Computed values

crystal; space group; system; method; result
W5Ta3; P4/mmm; (110) surface plane, 4.5 Å film; hybrid DFT (HSE06); electronic density of states near the Fermi level (within about 0.2 eV) 1.131 states/eV per atom
Ni4Co2Fe; R3m; -; DFT-PBEsol; "electronic density of states near the Fermi level (within about 0.2 eV) 1.068 states/eV per atom; spin polarization around the Fermi energy -65.64 %; largest local magnetic moment (spin contribution) 2.443 Bohr magnetons"